## gaseous TiF4(NH3), name: amminetetrafluorotitanium
CCSD(T)//ωB97X-D3(BJ) results
remark: not checked against measurements; a large triples correction
anion vertical detachment energy: 2.04 eV

## gaseous HfCl4(NCMe), name: (acetonitrile)tetrachlorohafnium
B2GP-PLYP-D3(BJ)//ωB97X-D3(BJ) results
remark: not checked against measurements
anion vertical detachment energy (the anion is rearranged): 3.47 eV

## gaseous InMe3(SMe2), name: (dimethyl sulfide)trimethylindium
CCSD(T)//ωB97X-D3(BJ) results
remark: not checked against measurements; the ion is at best metastable
anion vertical detachment energy (the anion is in loosely held pieces): 1.16 eV